DFT results

Within r2SCAN+rVV10, Zn2InAsSe2 (space group Imm2) is found to have a formation energy ΔE_cp relative to the most competing phases of 40 meV atom⁻¹.
Within r²SCAN, tetragonal Li3MgNiO2F3 (space group P4/nmm, No. 129) is found to have a cell volume per atom of 9 A^3/atom.
tetragonal Cs4Pd (space group I4/mmm, No. 139) was studied in r2SCAN+rVV10, where its majority-minus-minority spin polarisation of the current equals 0.00 %, its √⟨v_F²⟩ equals 3.04 10⁵ m/s, its smallest principal value of the plasma frequency tensor equals 1.43 eV, its bulk resistivity times mean free path, ρ_0λ equals 66.3 10⁻¹⁶ Ω m², its resistivity–mean free path product along the most favorable axis equals 51.8 10⁻¹⁶ Ω m² and its ρλ along the worst axis equals 77.0 10⁻¹⁶ Ω m².
Within r²SCAN, hexagonal LuCuO2 (space group P63/mmc, No. 194) is found to have a G of 39 GPa and a tensile modulus of 108 GPa.
cubic Rb3KLi2Fe2F12 (space group Pn-3m, No. 224) was studied in r²SCAN, where its bulk elastic modulus equals 51 GPa.
tetragonal W5Ge3 (space group I4/mcm, No. 140) was studied in GGA-PBEsol, where its calculated band gap E_g equals 0.0 eV.
Within HSE, SrLaAlO4 (space group I4mm) is found to have a cell volume per atom of 13 A^3/atom.
cubic MgTi3N4 (space group Pm-3m, No. 221) was studied in r²SCAN, where its cell volume per atom equals 10 A^3/atom.